First-principles data

compound	case	functional	remark	reaction energy for uptake of the ligand [eV]
chlorinated m-HfO2(-111) with 9.2 Cl/nm²	reaction Hf* + Cl* + H(Me2amd)(g) → Hf(Me2amd)* + HCl(g) (Me2amd = N,N'-dimethylacetamidinate) at a top Hf atom (originally bonded to 4 O and 3 Cl), lateral cell area of 1.31 nm²	RPBE//r2SCAN+rVV10	not checked against measurements; includes the strain of a crowded layer; may include a rearrangement of the surface	-1.76
fluorinated α-phase Al2O3(0001) with 15.3 F per square nanometre	reaction Al(OCH3)* + F* + Si(CH3)3(OCH3)(g) → Al(OCH3)2* + SiF(CH3)3(g) at a top Al atom (originally bonded to 3 O and 3 F), lateral cell area of 1.37 nm²	rev-vdW-DF2//r2SCAN+rVV10	not checked against measurements; a state may be metastable	-0.23
5-coordinated surface site of GaF3 (01-12)	reaction Ga* + F* + Si(CH3)3(OCH3)(g) → Ga(OCH3)* + SiF(CH3)3(g) at a top Ga atom (originally bonded to 5 F), lateral cell area of 2.01 nm²	rev-vdW-DF2//r2SCAN+rVV10	not checked against measurements	-0.78
ScF3(100) at its sixfold site	reaction Sc(acac)2* + F* + Hacac(g) → Sc(acac)3* + HF(g) at a top Sc atom (originally bonded to 6 F), 1.62 nm² cell	HSE06-D3(BJ)//r2SCAN+rVV10	not checked against measurements; a state may be metastable; crowded by its periodic images	1.18
(001)-oriented CuCl2 surface	reaction Cu(py)* + pyridine(g) → Cu(py)2* (py = pyridine) at a top Cu atom (originally bonded to 4 Cl), lateral cell area of 1.67 nm²	r2SCAN+rVV10	not checked against measurements; a lower magnetic state may exist; a state may be metastable	-0.79
pristine β-Ga2O3(010)	reaction Ga* + Hhfac(g) → Ga(hfac)* + H* (on O) at a top Ga atom (originally bonded to 3 O), lateral cell area of 1.37 nm²	RPBE//r2SCAN+rVV10	not checked against measurements; the surface is metastable, as it has a lower form	-1.09
HfF4 (amorphous)	reaction Hf(HCOO)2* + F* + HCOOH(g) → Hf(HCOO)3* + HF(g) at a top Hf atom (originally bonded to 6 F), lateral cell area of 1.39 nm²	rev-vdW-DF2//r2SCAN+rVV10	not checked against measurements; one site of one small amorphous model	-0.07
(10-14)-oriented MnCl2 surface	reaction Mn(CH3)* + Cl* + CH4(g) → Mn(CH3)2* + HCl(g) at a top Mn atom (originally bonded to 5 Cl), lateral cell area of 1.58 nm²	rev-vdW-DF2//r2SCAN+rVV10	not checked against measurements; a state may be metastable	2.52
fluorinated (111) surface of cubic bixbyite In2O3, 3.4 F atoms/nm²	reaction In(acac)* + F* + Sn(acac)2(g) → In(acac)2* + SnF(acac)(g) at a top In atom (originally bonded to 3 O and 3 F), lateral cell area of 1.78 nm²	rev-vdW-DF2//r2SCAN+rVV10	not checked against measurements; a state may be metastable	0.16
adsorbate-free MgO(100)	reaction Mg* + CF3COOH(g) → Mg(CF3COO)* + H* (on O) at a top Mg atom (originally bonded to 5 O), lateral cell area of 1.41 nm²	HSE06-D3(BJ)//r2SCAN+rVV10	not checked against measurements	-1.97
(010)-oriented YF3 surface	reaction Y(NH3)* + NH3(g) → Y(NH3)2* at a top Y atom (originally bonded to 8 F), lateral cell area of 1.66 nm²	RPBE//r2SCAN+rVV10	not checked against measurements; a state may be metastable	0.67
InF3(01-12)	reaction InCl* + F* + HCl(g) → InCl2* + HF(g) at a top In atom (originally bonded to 6 F), 1.17 nm² cell	HSE06-D3(BJ)//r2SCAN+rVV10	not checked against measurements; a state may be metastable	-0.09
β-ZrF4(100)	reaction Zr* + NH3(g) → Zr(NH3)* at a top Zr atom (originally bonded to 6 F), 1.54 nm² cell	ωB97M-V//r2SCAN+rVV10	not checked against measurements	-1.59
surface-fluorinated monoclinic ZrO2(-111) (F coverage: 18.0 atoms/nm²)	reaction Zr(acac)3* + F* + Hacac(g) → Zr(acac)4* + HF(g) at a top Zr atom (originally bonded to already come out onto the surface, 6.4 Å from its site, and has 6 F), on a reconstructed surface, cell area 1.33 nm²	r2SCAN+rVV10	not checked against measurements; a state may be metastable; crowded by its periodic images; includes a rearrangement of the surface; the surface has many rebuilt forms, and lower ones may exist; the surface is metastable, as it has a lower form	0.76
bare (10-10) surface of wurtzite ZnO	reaction Zn(HCOO)* + HCOOH(g) → Zn(HCOO)2* + H* (on O) at a top Zn atom (originally bonded to 3 O), lateral cell area of 1.34 nm²	r2SCAN+rVV10	not checked against measurements; a state may be metastable	-1.73
α-cristobalite SiO2(101) at a surface fluorine density of 4.9 nm⁻²	reaction Si* + F* + CH3SH(g) → Si(SCH3)* + HF(g) at a top Si atom (originally bonded to 3 O and 1 F), lateral cell area of 1.63 nm²	rev-vdW-DF2//r2SCAN+rVV10	not checked against measurements	0.74
NiCl2(10-14) with one added NiCl2 unit	reaction Ni* + Cl* + Hhfac(g) → Ni(hfac)* + HCl(g) at the added Ni atom (originally bonded to 4 Cl), 1.44 nm² cell	ωB97M-V//r2SCAN+rVV10	not checked against measurements	-0.76
(111)-oriented SrF2 surface	reaction Sr* + F* + Si(CH3)3(OCH3)(g) → Sr(OCH3)* + SiF(CH3)3(g) at a top Sr atom (originally bonded to 7 F), lateral cell area of 1.29 nm²	RPBE//r2SCAN+rVV10	not checked against measurements	0.39
(100) surface of δ-ZnCl2	reaction Zn* + Cl* + Hacac(g) → Zn(acac)* + HCl(g) at a top Zn atom (originally bonded to 4 Cl), lateral cell area of 1.82 nm²	rev-vdW-DF2//r2SCAN+rVV10	not checked against measurements	0.43
(100)-oriented HfF4 surface	reaction Hf(PMe3)* + PMe3(g) → Hf(PMe3)2* at a top Hf atom (originally bonded to 6 F), lateral cell area of 1.52 nm²	HSE06-D3(BJ)//r2SCAN+rVV10	not checked against measurements; a state may be metastable	-0.33
(110)-oriented MgF2 surface	reaction Mg(NMe2)* + F* + Ga(NMe2)3(g) → Mg(NMe2)2* + GaF(NMe2)2(g) at a top Mg atom (originally bonded to 5 F), lateral cell area of 1.58 nm²	RPBE//r2SCAN+rVV10	not checked against measurements; a state may be metastable	2.07
fluorinated bixbyite Y2O3(111), with 3.1 F per nm²	reaction Y(CH3)2* + F* + CH4(g) → Y(CH3)3* + HF(g) at a top Y atom (originally bonded to 3 O and 3 F), 1.94 nm² cell	HSE06-D3(BJ)//r2SCAN+rVV10	not checked against measurements; a state may be metastable	2.94
fluorinated rutile SnO2(110), with 9.3 F per nm²	reaction Sn(CH3)* + F* + Al(CH3)3(g) → Sn(CH3)2* + AlF(CH3)2(g) at a top Sn atom (originally bonded to 5 O and 1 F), 1.29 nm² cell	r2SCAN+rVV10	not checked against measurements; a state may be metastable; sensitive to the slab's thickness	1.37
(001)-oriented SnF4 surface	reaction Sn* + F* + HCOOH(g) → Sn(HCOO)* + HF(g) at a top Sn atom (originally bonded to 6 F), lateral cell area of 1.65 nm²	RPBE//r2SCAN+rVV10	not checked against measurements	0.30
Cu(111) with a single adatom	reaction Cu* + Hacac(g) → Cu(acac)* + 0.5 H2(g) at the added Cu atom (originally bonded to 3 Cu), lateral cell area of 1.37 nm²	rev-vdW-DF2//r2SCAN+rVV10	not checked against measurements	-0.80
surface-fluorinated monoclinic ZrO2(-111) (F coverage: 18.0 atoms/nm²)	reaction Zr* + F* + SiBr4(g) → ZrBr* + SiFBr3(g) at a top Zr atom (originally bonded to already come out onto the surface, 6.4 Å from its site, and has 6 F), on a reconstructed surface, cell area 1.33 nm²	ωB97M-V//r2SCAN+rVV10	not checked against measurements; a state may be metastable; the surface has many rebuilt forms, and lower ones may exist; the surface is metastable, as it has a lower form	-0.31
(10-10)-oriented LaCl3 surface	reaction La(hfac)2* + Cl* + Hhfac(g) → La(hfac)3* + HCl(g) at a top La atom (originally bonded to 8 Cl), lateral cell area of 1.96 nm²	RPBE//r2SCAN+rVV10	not checked against measurements; a state may be metastable	1.09
Ru(0001) with a single adatom	reaction Ru(CO)* + CO(g) → Ru(CO)2* at the added Ru atom (originally bonded to 3 Ru), lateral cell area of 1.57 nm²	rev-vdW-DF2//r2SCAN+rVV10	not checked against measurements; a state may be metastable; its electronic state is in doubt	-1.75
HfOF2 (amorphous)	reaction HfCl3* + F* + HCl(g) → HfCl4* + HF(g) at a top Hf atom (originally bonded to 6 F), lateral cell area of 1.39 nm²	RPBE//r2SCAN+rVV10	not checked against measurements; a state may be metastable; one site of one small amorphous model	0.64
α-AlF3(01-12) at the pentacoordinated surface site	reaction Al(py)* + pyridine(g) → Al(py)2* (py = pyridine) at a top Al atom (originally bonded to 5 F), lateral cell area of 1.92 nm²	ωB97M-V//r2SCAN+rVV10	not checked against measurements; a state may be metastable	0.75
CoCl2(10-14)	reaction Co(NMe3)* + NMe3(g) → Co(NMe3)2* at a top Co atom (originally bonded to 5 Cl), 1.49 nm² cell	ωB97M-V//r2SCAN+rVV10	not checked against measurements	-0.30
(10-14)-oriented MgCl2 surface	reaction Mg* + TMEDA(g) → Mg(TMEDA)* (TMEDA = tetramethylethylenediamine) at a top Mg atom (originally bonded to 5 Cl), lateral cell area of 1.56 nm²	ωB97M-V//r2SCAN+rVV10	not checked against measurements	-1.79